La2Y4Sn3O2 (space group No. 139), (101) slab, 13.7 Å thick
functional: r2SCAN
specific surface energy: 1.0 J/m^2

SrMgGe (space group No. 62), (001) slab, 4.2 Å thick
functional: r2SCAN
specific surface energy: 0.6 J/m^2